Calculations on the reaction Ru(MeCp)2* → Ru(MeCp)* + (MeCp)* on Ru(0001) precovered with 7.5 NH per nm² (1.59 nm² cell) with rev-vdW-DF2 (remark: this method missed its lab check on clean surfaces' barriers; the layer has a lower arrangement that the search missed; DFT didn't follow the whole path) yield an energy barrier for the surface reaction from the adsorbed initial state of 1.95 eV and a transition-state energy referenced to the vapour-phase reactant of 1.03 eV.